First-principles data

Crystal, Symmetry, Case, Theory, Result
monoclinic MoNO₅, "C2/c, no. 15", at 4 GPa, optB88-vdW, average DOS within approximately ±0.4 eV of the Fermi level 0.361 states/eV per atom; spin polarization ratio near the Fermi energy 14.46 %; largest local magnetic moment (spin contribution) 0.475 Bohr magnetons
orthorhombic CaPd₅AlGa, "Cmmm, no. 65", -, DFT (LDA), average DOS within approximately ±0.4 eV of the Fermi level 0.346 states/eV per atom
Ta8Nb2Pt, C2/m, -, DFT (LDA), average DOS within approximately ±0.4 eV of the Fermi level 0.934 states/eV per atom
monoclinic NiZn₁₃, "C2/m, no. 12", -, DFT (PBEsol), average DOS within approximately ±0.4 eV of the Fermi level 0.234 states/eV per atom